Simulation summary

* the reaction AlCl2* → AlCl* + Cl* on Rh(100): RPBE//rev-vdW-DF2 activation barrier from the adsorbed reactant 0.11 eV
* reaction MoCp(CO)2(NO)* → MoCp(CO)(NO)* + CO* on Mo(321) precovered with 10.8 O per nm², 1.67 nm² cell: optB88-vdW//rev-vdW-DF2 (remark: the same calculation in rev-vdW-DF2 missed its lab check on clean surfaces' barriers) activation barrier from the adsorbed reactant 0.84 eV, energy of the transition state relative to the gas-phase reactant -2.16 eV, energy of the transition state less that on the clean surface, both relative to the gas 3.42 eV
* H abstraction from CH3OH* forming CH3O* and H* on Ir(111) functionalized with 1.9 acac per nm², 1.61 nm² cell, acac: acetylacetonate: rev-vdW-DF2 (remark: this method missed its lab check on clean surfaces' barriers; the barrier may be too high, as the path starts above the reactants' lowest state) activation barrier from the adsorbed reactant 0.76 eV, reverse activation barrier from the separately adsorbed products 0.64 eV
* NH3* → NH2* + H* on Ru(0001) precovered with 1.3 hfac nm⁻², 1.59 nm² cell, hfac: hexafluoroacetylacetonate: r2SCAN+rVV10//rev-vdW-DF2 (remark: the same calculation in rev-vdW-DF2 missed its lab check on clean surfaces' barriers) activation barrier from the adsorbed reactant 1.67 eV, reverse activation barrier from the separately adsorbed products 1.48 eV